Calculated properties

Within r2SCAN with semicore states, an O atom (bonded to 1 Ga and 3 Zn at 1.85 to 2.18 Å) in amorphous InGaZnO₄ with a low mass density of 4.75 g cm⁻³ (quenched structure 3, no defects) (remark: such values missed their lab check; a learned potential made the glass) is found to have a ¹⁷O C_Q of -3.19 MHz.